With r²SCAN+rVV10, we obtain for the reaction [C2H3O2]* + AlMe2(OiPr) → Me* + [C2H3O2]AlMe(OiPr)* (AlMe2(OiPr) = isopropoxodimethylaluminium) at a full inhibitor layer of acetic acid (bound by AcOH → C2H3O2* + ½ H2; 7.4 per nm²), less one molecule per cell, on bare W(110) surface (A = 1.48 nm² per cell) a reacting Al-O distance at the transition state of 2.10 angstrom, a reacting Al-C distance at the transition state of 2.31 angstrom, a reacting C-W distance at the transition state of 3.32 angstrom and a reacting O-W distance at the transition state of 2.89 angstrom. Calculations on the reaction [C2H3O2]* + AlMe2(OiPr) → Me* + [C2H3O2]AlMe(OiPr)* (AlMe2(OiPr) = isopropoxodimethylaluminium) at a full inhibitor layer of acetic acid (bound by AcOH → C2H3O2* + ½ H2; 6.7 per nm²), less one molecule per cell, on bare Cu(111) surface (A = 1.48 nm² per cell) with r²SCAN+rVV10 yield a reacting Al-O distance at the transition state of 2.19 angstrom, a reacting Al-C distance at the transition state of 2.17 angstrom and a reacting C-Cu distance at the transition state of 2.24 angstrom.